We ran r2SCAN on a niobium atom occupying a hafnium lattice site next to a lanthanum atom occupying a hafnium lattice site in m-HfO$_2$ (lowest-energy configuration for each charge state) (remark: its two charges lie on unlike sites or axes; not checked against measurements) and found that its (0/-) CTL above the VBM is 3.37 eV, its pressure coefficient of the (0/-1) charge transition level with respect to the valence band edge is 13 meV/GPa and its pressure coefficient of E$_C$ − ε(0/-1) is -8 meV/GPa. We ran ωB97X-D3(BJ) on gaseous V(SMe)4⁺ (singlet, cation of: tetrakis(methanethiolato)vanadium) and found that its shortest centre–ligand V–S bond distance is 2.127 Å, its largest V–S separation between centre and ligand is 2.156 Å, its minimum bond angle θ(S–V–S) is 100 ° and its widest S–V–S angle is 121 °.